DFT results

Formula, System, Method, Remark, Result
SiO2 glass with six Si atoms per OH group (represented by Si36O75H6), "reaction Si-O + H2 → Si-H + H-O of one molecule with one Si-O bond, one bond selected for low ETS, r = 1.64 Å, CN(attacked Si) = 4 O, CN(leaving O) = 2 Si, θ(Si–O–Si) = 120°", PBE0-D3(BJ) on r²SCAN+rVV10 geometries, "barely checked against measurements; the glass is a bond-switching model; probably about 0.2 eV too low, to judge by coupled cluster on molecules", relative TS energy ΔETS (w.r.t. the gas-phase reactant and guest-free glass) 2.10 eV; energy barrier relative to the most stable pre-reaction complex at the bond 2.24 eV
amorphous WO3 with 4.1 OH per nm² (a model of tungsten's native oxide), "reaction Hf(NMe2)4 → HfC8H24N4(H2)* (in which the surface's O-H bond parts, with what it took from the surface in brackets; Hf(NMe2)4 = tetrakis(dimethylamido)hafnium) at a full inhibitor layer of acetic acid (bound by AcOH + OH* → C2H3O2* + H2O; 3.4 per nm²), less one molecule per cell,, 1.46 nm² cell", HSE06-D3(BJ)//r²SCAN+rVV10, not checked against measurements; one patch of a glass that a learned potential made, "transition-state energy relative to the separated reactants -0.63 eV; activation barrier relative to the adsorbed state 0.82 eV; reaction energy with the products still adsorbed, referenced to the separated reactants -3.15 eV"
clean W(110) surface, "reaction Hf(NMe2)4 → C8H23HfN4* + H* (by C-H scission; Hf(NMe2)4 = tetrakis(dimethylamido)hafnium) at a full inhibitor layer of benzenethiol (bound by PhSH → C6H5* + S* + ½ H2; 2.0 per nm²), less one molecule per cell,, 1.48 nm² surface unit cell", r²SCAN+rVV10, not checked against measurements, "transition-state energy relative to the separated reactants -1.23 eV; activation barrier relative to the adsorbed state 0.49 eV; shift of the transition-state energy by the inhibitor, inhibited less uninhibited surface, each at its best site 2.39 eV; reaction energy with the products still adsorbed, referenced to the separated reactants -2.33 eV"
amorphous HfO2 with 6.7 OH per nm², "reaction MoO2Cl2 → MoO2Cl* + Cl* at a full inhibitor layer of butanethiol (bound by BuSH + OH* → C4H9S* + H2O; 3.3 per nm²), 1.19 nm² cell", rev-vdW-DF2//r²SCAN+rVV10, "not checked against measurements; from a constrained structure, not a true saddle; one patch of a glass that a learned potential made", "transition-state energy relative to the separated reactants -0.46 eV; activation barrier relative to the adsorbed state 0.59 eV; shift of the transition-state energy by the inhibitor, inhibited less uninhibited surface, each at its best site 0.88 eV"
organosilicate glass (SiCOH) with CH3/Si = 2/3 (Si27C18O45H54 model), "reaction Si-CH3 + HBr → Si-Br + CH4 of one molecule with one Si-CH3 bond, one bond chosen as representative, 1.83 Å long, coordination 3 O + 1 C at the attacked Si and 3 H + 1 Si at the leaving C, angles to the bond at that C 109°, 110°, 113°", rev-vdW-DF2 on r²SCAN+rVV10 geometries, "barely checked against measurements; the glass is a bond-switching model; other bonds change too; probably about 0.2 eV too low, to judge by coupled cluster on molecules", relative TS energy ΔETS (w.r.t. the gas-phase reactant and guest-free glass) 1.57 eV; energy barrier relative to the most stable pre-reaction complex at the bond 1.97 eV
Si4O5N2 glass, "reaction Si-N + H2O → Si-OH + H-N of one molecule with one Si-N bond, attack at Si bearing 2 O and 2 N, one 1.73 Å bond chosen as representative, leaving N attached to 3 Si with its other bonds 107° and 129° from it", rev-vdW-DF2 on r²SCAN+rVV10 geometries, "barely checked against measurements; a learned potential made the glass; probably about 0.2 eV too low, to judge by coupled cluster on molecules; the attacked bond doesn't fully break", relative TS energy ΔETS (w.r.t. the gas-phase reactant and guest-free glass) 1.31 eV
clean Mo(110) surface, "reaction [C4H9S]* + MoOF4 → F* + [C4H9S]MoOF3* at a full inhibitor layer of butanethiol (bound by BuSH → C4H9S* + ½ H2; 5.9 per nm²), less one molecule per cell,, 1.54 nm² surface unit cell", r²SCAN+rVV10, "not checked against measurements; a structure isn't fully relaxed; from a constrained structure, not a true saddle; the top may be a constrained point on the way into the layer", transition-state energy relative to the separated reactants -1.60 eV
amorphous Al2O3 with 7.2 OH per nm², "reaction MoCl5 → MoCl4* + Cl* at a full inhibitor layer of hexafluoroacetylacetone (enol) (bound by Hhfac + OH* → C5HO2F6* + H2O; 2.7 per nm²), 1.11 nm² cell", HSE06-D3(BJ)//r²SCAN+rVV10, not checked against measurements; an unconfirmed saddle; one patch of a glass that a learned potential made; the slab has a lower form, "transition-state energy relative to the separated reactants 1.61 eV; activation barrier relative to the adsorbed state 2.07 eV; shift of the transition-state energy by the inhibitor, inhibited less uninhibited surface, each at its best site 3.57 eV"
TiN(100) (clean surface), "reaction HfCl4 → HfCl3* + Cl* at a full inhibitor layer of pyridine (bound by pyridine → C5H4N* + ½ H2; 4.5 per nm²), 1.78 nm² surface unit cell", optB88-vdW//r²SCAN+rVV10, "not checked against measurements; other bonds change too; the inhibitors move aside, over an unknown barrier; the top may be a constrained point on the way into the layer", "transition-state energy relative to the separated reactants 1.37 eV; shift of the transition-state energy by the inhibitor, inhibited less uninhibited surface, each at its best site 3.21 eV"
amorphous Ta2O5 with 4.7 OH per 100 Å² of surface, "reaction [C2H3O2]H* + Hf(NMe2)4 → [C2H3O2]Hf(NMe2)3* + HNMe2 (Hf(NMe2)4 = tetrakis(dimethylamido)hafnium) at a full inhibitor layer of acetic acid (bound by AcOH + OH* → C2H3O2* + H2O; 3.9 per nm²), less one molecule per cell,, 1.27 nm² surface unit cell", optB88-vdW//r²SCAN+rVV10, not checked against measurements; one patch of a glass that a learned potential made; the slab has a lower form, "transition-state energy relative to the separated reactants -1.45 eV; activation barrier relative to the adsorbed state 0.27 eV; reaction energy with the products still adsorbed, referenced to the separated reactants -3.05 eV; ΔE, separated reactants → separated products -2.25 eV"
Si52N56H16 model of Si-rich a-SiN:H with 13% hydrogen content, "reaction Si-N + H2O → Si-OH + H-N of one molecule with one Si-N bond, attack at Si bearing 1 H and 3 N, one 1.75 Å bond chosen as representative, leaving N attached to 3 Si with its other bonds 108° and 125° from it", rev-vdW-DF2 on r²SCAN+rVV10 geometries, "barely checked against measurements; the glass is a bond-switching model; probably about 0.2 eV too low, to judge by coupled cluster on molecules; the attacked bond doesn't fully break", relative TS energy ΔETS (w.r.t. the gas-phase reactant and guest-free glass) 1.27 eV
Si0.5Ge0.5(100)-2×1 surface with one chlorine atom bonded to each end of every dimer, "reaction Si2H6 → SiH2(SiH3)* + H* (opening one of the surface's Si-Ge bonds), 1.22 nm² surface unit cell", rev-vdW-DF2//r²SCAN+rVV10, r2SCAN+rVV10 missed its lab check on barriers; a lower path may exist; one random arrangement of the alloy, transition-state energy relative to the separated reactants 1.52 eV
"surface-fluorinated wurtzite ZnO(10-10), θ(F) = 11.9 nm⁻²", "ligand transfer F* + Zn(C2H5)2 → C2H5* + ZnF(C2H5), which hands C2H5 to a top Zn atom (originally bonded to 4 F and 1 O), surface unit cell of 1.34 nm²", r²SCAN+rVV10, "this method missed its lab check on barriers; other bonds change too; the saddle may be that of another motion; the surface is metastable, as it has a lower form", transition-state energy relative to the separated reactants -0.55 eV; backward barrier from an intermediate 0.17 eV
hydrogenated amorphous silicon nitride (SiN:H) with 20% H (modelled as Si44N62H26), "reaction Si-H + H2 → Si-H + H2 of one molecule with one Si-H bond, at one 1.48 Å bond picked for a low transition state, with the attacked Si bonded to 1 H and 3 N, and the leaving H to 1 Si", rev-vdW-DF2 on r²SCAN+rVV10 geometries, "barely checked against measurements; the glass is a bond-switching model; other bonds change too; probably about 0.2 eV too low, to judge by coupled cluster on molecules", relative TS energy ΔETS (w.r.t. the gas-phase reactant and guest-free glass) 1.78 eV; energy barrier relative to the most stable pre-reaction complex at the bond 1.97 eV
Cu2O(100) with 5.6 bridging OH/nm² (model of native copper oxide), "reaction O-H* + Ru(tmm)(CO)3 → O-Ru(CO)3(tmm·H)* (Ru(tmm)(CO)3 = tricarbonyl(trimethylenemethane)ruthenium) at a full inhibitor layer of bis(dimethylamino)dimethylsilane (bound by SiMe2(NMe2)2 + H* → SiC4H12N* + C2H7N; 1.4 per nm²), less one molecule per cell,, 1.43 nm² surface unit cell", optB88-vdW//r²SCAN+rVV10, not checked against measurements, "transition-state energy relative to the separated reactants 0.04 eV; activation barrier relative to the adsorbed state 0.86 eV; shift of the transition-state energy by the inhibitor, inhibited less uninhibited surface, each at its best site -0.12 eV; reaction energy with the products still adsorbed, referenced to the separated reactants -0.51 eV"
"methylated amorphous SiO2 as a model for SiOCH, with 2.8 Si–CH3 nm⁻² and 1.4 OH nm⁻²", "reaction O-H* + MoCl5 → O-MoCl4* + HCl at a full inhibitor layer of acetic acid (bound by AcOH + OH* → C2H3O2* + H2O; 0.7 per nm²), 1.45 nm² surface unit cell", optB88-vdW//r²SCAN+rVV10, not checked against measurements; one patch of a glass that a learned potential made; the slab may have a lower form, "transition-state energy relative to the separated reactants 1.48 eV; activation barrier relative to the adsorbed state 2.13 eV; shift of the transition-state energy by the inhibitor, inhibited less uninhibited surface, each at its best site 1.73 eV; reaction energy with the products still adsorbed, referenced to the separated reactants -0.37 eV; ΔE, separated reactants → separated products 0.02 eV"
ZrO2 glass, "reaction Zr-O + NH3 → Zr-NH2 + H-O of one molecule with one Zr-O bond, bond selected as typical, Zr–O distance 2.05 Å, first shell of 7 O for the attacked Zr and 3 Zr for the leaving O, Zr–O–Zr angles involving the bond 98°, 140°", r²SCAN+rVV10, "barely checked against measurements; a learned potential made the glass; other bonds change too; probably about 0.2 eV too low, to judge by coupled cluster on molecules; the search is unsure in glasses with a metal; the attacked bond doesn't fully break; includes a lasting rearrangement of the glass", relative TS energy ΔETS (w.r.t. the gas-phase reactant and guest-free glass) 2.44 eV
clean Ru(0001) surface, "reaction RuO4 → RuO3* + O* at a full inhibitor layer of 2,2,6,6-tetramethyl-3,5-heptanedione (enol) (bound by Hthd → C11H19O2* + ½ H2; 1.9 per nm²), 1.57 nm² surface unit cell", r²SCAN+rVV10, "not checked against measurements; from a constrained structure, not a true saddle; the inhibitors move aside, over an unknown barrier; the top may be a constrained point on the way into the layer", "transition-state energy relative to the separated reactants -0.97 eV; shift of the transition-state energy by the inhibitor, inhibited less uninhibited surface, each at its best site 4.30 eV"
amorphous Si3N4 with 4.3 NH2 and 4.3 NH per nm², "reaction Mo(PhEt)2 → Mo(PhEt)* + PhEt (Mo(PhEt)2 = bis(ethylbenzene)molybdenum) at a full inhibitor layer of acetic acid (bound by AcOH + NH2* → C2H3O2* + NH3; 4.3 per nm²), less one molecule per cell,, 1.16 nm² cell", r²SCAN+rVV10, "not checked against measurements; from a constrained structure, not a true saddle; its edge-sharing tetrahedra may be unusually reactive; one patch of a glass that a learned potential made; the slab has a lower form; the true top may be higher", "transition-state energy relative to the separated reactants 0.89 eV; activation barrier relative to the adsorbed state 1.96 eV; shift of the transition-state energy by the inhibitor, inhibited less uninhibited surface, each at its best site 0.09 eV"
P-doped amorphous SiO2 (PSG) with eight Si atoms for every P atom (simulation cell Si32P4O74), "reaction P-O + NH3 → P-NH2 + H-O of one molecule with one P-O bond, avg. over 3 typical bond sites", r²SCAN+rVV10, "barely checked against measurements; the glass is a bond-switching model; probably about 0.2 eV too low, to judge by coupled cluster on molecules; at some sites a higher saddle may lie on the way; at some sites the H passes by way of another atom", relative TS energy ΔETS (w.r.t. the gas-phase reactant and guest-free glass) 1.45 eV
"native cobalt oxide, modelled as wurtzite CoO(0001) with 5.7 bridging OH/nm²", "reaction [C6H5N]H* + Ru(EtCp)2 → [C6H5N]Ru(EtCp)* + EtCpH (Ru(EtCp)2 = bis(ethylcyclopentadienyl)ruthenium) at a full inhibitor layer of aniline (bound by aniline + OH* → C6H6N* + H2O; 3.6 per nm²), 1.40 nm² surface unit cell", rev-vdW-DF2//r²SCAN+rVV10, "not checked against measurements; from a constrained structure, not a true saddle; this method nearly closes the oxide's gap", transition-state energy relative to the separated reactants 4.86 eV; activation barrier relative to the adsorbed state 5.47 eV
hydrogenated amorphous silicon-carbon alloy (a-SiC:H) with 42 at.% H (model composition Si40C44H60), "reaction Si-Si + HF → Si-F + H-Si of one molecule with one Si-Si bond, one site selected for a low-lying transition state, d(Si–Si) = 2.47 Å, attacked Si with 3 C and 1 Si neighbors, leaving Si with 3 C and 1 Si, ∠ at the latter = 101°, 110° and 119° from this bond", rev-vdW-DF2 on r²SCAN+rVV10 geometries, "barely checked against measurements; the glass is a bond-switching model; other bonds change too; probably about 0.2 eV too low, to judge by coupled cluster on molecules", relative TS energy ΔETS (w.r.t. the gas-phase reactant and guest-free glass) 0.92 eV; energy barrier relative to the most stable pre-reaction complex at the bond 0.60 eV
clean Ir(111) surface, "reaction Ru(tmm)(CO)3 → C7H5O3Ru* + H* (by C-H scission; Ru(tmm)(CO)3 = tricarbonyl(trimethylenemethane)ruthenium), 1.02 nm² surface unit cell", RPBE//r²SCAN+rVV10, r2SCAN+rVV10 missed its lab check on barriers, transition-state energy relative to the separated reactants 0.01 eV
AlN glass, "reaction Al-N + NH3 → Al-NH2 + H-N of one molecule with one Al-N bond, for a single typical 1.9 Å bond, target Al 4-fold coordinated by N, leaving N 4-fold by Al at 112°, 116° and 121° to the bond", r²SCAN+rVV10, "barely checked against measurements; a learned potential made the glass; other bonds change too; probably about 0.2 eV too low, to judge by coupled cluster on molecules; the search is unsure in glasses with a metal; the attacked bond doesn't fully break", relative TS energy ΔETS (w.r.t. the gas-phase reactant and guest-free glass) 4.16 eV